{"formula": "LaScPt2Ge2", "sg": "P-3m1", "case": "(11-20) surface, 8.7 Å film", "xc": "r²SCAN", "theoretical band gap [eV]": 0.00}
{"formula": "NaGaTe2", "sg": "I-42d", "case": "I substituting for Te, 1 in 16", "xc": "r²SCAN", "net spin moment of the cell [μB]": 0.999, "largest spin moment on one atom [μB]": 0.137}
{"formula": "AuCuGa2O4", "sg": "P-6m2", "case": "(11-20) surface, 7.5 Å film", "xc": "HISS+SOC", "ionization potential [eV]": 5.18}
{"formula": "tetragonal Au2Cu", "sg": "I4/mmm", "case": "substitutional silver on the gold site, 1-in-18 replacement", "xc": "PBEsol", "density of states within about 0.4 eV of the Fermi level [states/eV per atom]": 0.282}
{"formula": "monoclinic ZrTi2Nb6", "sg": "C2/m", "xc": "AM05", "theoretical band gap [eV]": 0.00}
{"formula": "(110) cubic LiCu2Si surface", "sg": "Fm-3m", "case": "t_film = 8.0 Å", "xc": "HSE06", "theoretical band gap [eV]": 0.00}
{"formula": "orthorhombic Cd2SnO4", "sg": "Pbam", "case": "substitutional silver on the cadmium site, 1-in-8 replacement", "xc": "LDA", "remark": "doubtful: the moment doesn't fit the electron count, so bands are partly filled on this k-mesh", "theoretical widest gap near the Fermi level [eV]": 0.282, "theoretical gap between filled and empty levels [eV]": 0.000}
{"formula": "monoclinic Sb2AsSe2", "sg": "C2/m", "case": "substitutional phosphorus on the antimony site (3-fold site), 1-in-12 replacement", "xc": "r²SCAN+rVV10", "remark": "doubtful: it includes the strain energy of another functional's geometry", "substitution energy [eV]": 0.50}
{"formula": "(0001) trigonal Pt2Au surface", "sg": "P-3m1", "case": "t_film = 7.0 Å", "xc": "r²SCAN", "remark": "doubtful", "density of states within about 0.2 eV of the Fermi level [states/eV per atom]": 1.163}
{"formula": "rhombohedral Hf2S3", "sg": "R-3", "case": "neutral sulfur vacancy defect, supercell size: 30 atoms, chemical potential limit: S-rich", "xc": "HSE06", "remark": "doubtful: it includes the strain energy of another functional's geometry", "formation energy [eV]": 4.37}
{"formula": "(010) monoclinic K2CdSbH surface", "sg": "P2_1/m", "case": "t_film = 4.8 Å", "xc": "BLYP+D3", "ionization potential [eV]": 2.28}
{"formula": "Fr2RbNbTe4", "sg": "I-42m", "case": "(100) surface, 18.4 Å film", "xc": "HSEsol", "remark": "doubtful: the cells may differ in a second way, such as a distortion that only some of them made, so their differences needn't come from the stated change", "theoretical band gap [eV]": 1.82}
{"formula": "tetragonal BeGeSb2", "sg": "I-42d", "xc": "HISS", "mean electron effective mass [electron masses]": 0.26}
{"formula": "trigonal Ga3AlPAs3", "sg": "P3m1", "case": "neutral gallium-on-phosphorus antisite, supercell of 32 atoms", "xc": "r²SCAN", "mean outward shift of the defect site's first shell of neighbours [Å]": 0.070, "largest shift of a host atom [Å]": 0.082}
{"formula": "tetragonal Ti2Ag", "sg": "I4/mmm", "xc": "LDA", "density of states within about 0.2 eV of the Fermi level [states/eV per atom]": 0.739, "mean Fermi velocity [10⁵ m/s]": 3.247}
{"formula": "Mg4WTe3O16", "sg": "C2", "xc": "BEEF-vdW", "remark": "doubtful", "hole mass (harmonic mean over directions) [m_e]": 7.466}
{"formula": "(010) monoclinic FeNiB2 surface", "sg": "P2_1/m", "case": "t_film = 9.0 Å", "xc": "r²SCAN", "remark": "doubtful", "work function [eV]": 5.16}
{"formula": "trigonal LaIrCoO6", "sg": "P312", "xc": "PBEsol", "transverse speed of sound in a polycrystal [km/s]": 2.601, "elastic Debye temperature [K]": 375.4}
{"formula": "Nb3Al2", "sg": "P4/mbm", "xc": "PBEsol", "lowest optical phonon at the zone centre (negative if imaginary) [cm⁻¹]": 101.2}
{"formula": "CdHgSTe", "sg": "R3m", "case": "neutral Te vacancy (next to 3 Cd and 1 Hg), 32-atom cell", "xc": "r²SCAN", "theoretical gap between filled and empty levels [eV]": 0.018}
{"formula": "MoRuGe4", "sg": "P21/m", "case": "(010) surface, 3.5 Å film", "xc": "vdW-DF-C09", "work function [eV]": 4.52}
{"formula": "monoclinic WCl4", "sg": "C2/m", "case": "neutral chlorine self-interstitial, supercell of 40 atoms", "xc": "r²SCAN", "net spin moment of the cell [μB]": 1, "largest spin moment on one atom [μB]": 0.278}
{"formula": "monoclinic In3Ga4AlSb8", "sg": "Cm", "case": "neutral aluminum-on-antimony antisite (site 7 of 8), 48-atom simulation cell, with respect to the elemental phases", "xc": "HSE06", "remark": "doubtful: it includes the strain energy of another functional's geometry", "formation energy [eV]": 2.20}
{"formula": "Ca2Pt4Ga3Al", "sg": "P-4m2", "xc": "r²SCAN", "density of states within about 0.4 eV of the Fermi level [states/eV per atom]": 0.395}